Computed values

We ran DFT (LDA) on rhombohedral CuCdBa2 (R3m, no. 160) (on the lattice of Ba2AgCu) and found that its density of states N(E) averaged over approximately E_F ± 0.2 eV is 0.850 states/eV per atom and its average band velocity magnitude at E_F is 3.947 10⁵ m/s.
We ran DFT (LDA) on cubic Li7Ni (Fm-3m, no. 225) and found that its average volume per atom is 15 Å³ per atom.
When monoclinic AlInTe3 (P2_1/m, no. 11) (on the lattice of BiAlTe3) is calculated with SCAN, the calculated electronic band gap is 0.8 eV.
We ran DFT-r2SCAN on pyrite-type MgSe2 (Pa-3) and found that its density ρ is 4.480 g/cc, its average distance from each atom to its closest neighbor is 2.493 angstrom, its lattice constant a is 6.465 angstrom and its average distance from the Se site to the atoms in its nearest-neighbour shell is 2.378 angstrom.
When hexagonal PbCuY3S7 (P6_3, no. 173) is calculated with PET-MAD-S 1.6 (machine-learned potential), the frequency of the lowest Γ-point optical mode (negative values denote imaginary frequencies) is 37.09 cm⁻¹.
When tetragonal AgNi3Mn2 (P4/mmm, no. 123) is calculated with PET-OMat-S (machine-learned potential), the second-order elastic constant C44 is 92.95 GPa and the isotropic Poisson ratio (VRH) is 0.368.
When trigonal Rh4Cu3Ge2 (P-3m1, no. 164) is calculated with MACE-MPA-0 (machine-learned potential), the frequency of the lowest Γ-point optical mode (negative values denote imaginary frequencies) is 87.33 cm⁻¹.
When SrCa2Se3 (P-3m1) (on the lattice of SrCa2S3) is calculated with DD-RSH-CAM, the calculated electronic band gap is 3.1 eV.
We ran DFT-HSE06 on tetragonal AuLaO (P4/nmm, no. 129) and found that its average volume per atom is 21 Å³ per atom.
When tetragonal ordered Mg0.5Hg0.5F2 (P4/mmm, no. 123) is calculated with DFT-PBEsol, the calculated direct band gap is 2.116 eV.
When Cd3ZnSe4 (Amm2) (+3.6% shear strain between [010] and [100]) is calculated with Stillinger-Weber (force field), the ΔE vs. the undeformed cell is 2.721 meV atom⁻¹ and the shearing stress (τ) is 0.916 GPa.
We ran GW (G0W0 from PBEsol) on CsCl-type MnNi and found that its calculated electronic band gap is 0.0 eV. In the lab, MnNi (L1_0, P4/mmm) shows a band gap of 0 eV (a metal, no gap).
When rhombohedral LaSrAsS (R3m, no. 160) (+3.6% shear strain between [11-20] and [0001]) is calculated with vdW-DF-cx, the calculated electronic band gap is 0.6 eV.
When trigonal Al4In2Sb3As3 (P3m1, no. 156) is calculated with HSEsol, the average volume per atom is 27 Å³ per atom.
When Ti2Se (P4/nmm) (on the lattice of Zr2Se) is calculated with revTPSS, the density of states N(E) averaged over approximately E_F ± 0.2 eV is 0.674 states/eV per atom.
We ran HISS on trigonal NiTeSe (P3m1, no. 156) and found that its density of states N(E) averaged over approximately E_F ± 0.2 eV is 0.296 states/eV per atom and its average band velocity magnitude at E_F is 6.200 10⁵ m/s.
When tetragonal PbTa2 (I4/mmm, no. 139) (-2.4% biaxial strain in the (110) plane) is calculated with M06-SX, the density of states N(E) averaged over approximately E_F ± 0.2 eV is 0.240 states/eV per atom and the average band velocity magnitude at E_F is 7.673 10⁵ m/s.
We ran DFT-PBEsol on tetragonal Nb2CaSrN2O4 (I4mm, no. 107) (remark: doubtful) and found that its harmonic average of the effective mass of holes over crystal directions is 0.592 m₀.
When monoclinic ordered In0.25Ga0.75P (Pm, no. 6) is calculated with DFT-HSE06, the shortest In–neighbor distance in the first coordination shell is 2.494 angstrom and the maximum distance from In to its first-shell neighbors is 2.535 angstrom.
We ran DFT-PBEsol on CaPdAgZn (R3m) and found that its K_0 is 55 GPa.
When tetragonal Au2Ti (I4/mmm, no. 139) is calculated with vdW-DF-cx, the density of states N(E) averaged over approximately E_F ± 0.2 eV is 0.644 states/eV per atom, the average band velocity magnitude at E_F is 2.173 10⁵ m/s, the spin polarisation of the electronic states near the Fermi level is 27.92 % and the maximum atom-resolved spin moment is 0.285 Bohr magnetons.
When rhombohedral HgPb3STe3 (R3m, no. 160) is calculated with DFT-HSE06, the density ρ is 8.350 g/cc, the average distance from each atom to its closest neighbor is 3.085 angstrom, the lattice constant a is 4.442 angstrom, the c-axis length is 43.19 angstrom and the Hg-site bond length averaged over the 6 nearest neighbours is 3.064 angstrom.
When orthorhombic TiSi2C3 (Imm2, no. 44) is calculated with DFT-r2SCAN, the frequency of the lowest Γ-point optical mode (negative values denote imaginary frequencies) is 227.3 cm⁻¹.
When rhombohedral ScSI (R-3m, no. 166) is calculated with rev-vdW-DF2, the frequency of the lowest Γ-point optical mode (negative values denote imaginary frequencies) is 51.64 cm⁻¹.
We ran MACE-MPA-0 (machine-learned potential) on rhombohedral Li2NaSb (R3m, no. 160) and found that its frequency of the lowest Γ-point optical mode (negative values denote imaginary frequencies) is 94.92 cm⁻¹.
When half-Heusler PtHfGe (F-43m, no. 216) (+1.6% biaxial strain in the (111) plane) is calculated with DFT-r2SCAN, the average volume per atom is 20 Å³ per atom.
We ran DFT-r2SCAN on monoclinic ordered Sr0.5Ca0.5N2 (C2, no. 5) (+1% uniaxial strain along [010]) (remark: without LO-TO splitting) and found that its maximum zone-center phonon frequency (no LO-TO splitting) is 1599 cm⁻¹.
We ran DFT-PBEsol on monoclinic Ir10CrTa (C2/m, no. 12) and found that its magnetic moment per atom is 0.1 μB per atom.
We ran MACE-MPA-0 (machine-learned potential) on trigonal Ga4NP2Sb (P3m1, no. 156) (+1% uniaxial strain along [1-100]) and found that its frequency of the lowest Γ-point optical mode (negative values denote imaginary frequencies) is 41.41 cm⁻¹.
We ran DFT-HSE06 on Cu2HfP2 (P-3m1) (at 2 GPa) and found that its density of states N(E) averaged over approximately E_F ± 0.2 eV is 0.076 states/eV per atom.
We ran DFT-PBEsol on defect chalcopyrite zinc aluminum telluride and found that its harmonic average of the effective mass of holes over crystal directions is 0.283 m₀, its Voigt–Reuss–Hill shear modulus is 20.92 GPa, its Hill-averaged Young's modulus is 52.20 GPa, its second-order elastic constant C11 is 51.90 GPa and its second-order elastic constant C12 is 24.18 GPa.
When tetragonal Al2ZnW (I-4m2, no. 119) (-2% biaxial strain in the (001) plane) is calculated with DFT-r2SCAN, the density of states N(E) averaged over approximately E_F ± 0.2 eV is 0.123 states/eV per atom, the ΔE vs. the undeformed cell is 14.55 meV atom⁻¹ and the average in-plane stress (σ_xx + σ_yy)/2 (tensile > 0) is -8.404 GPa.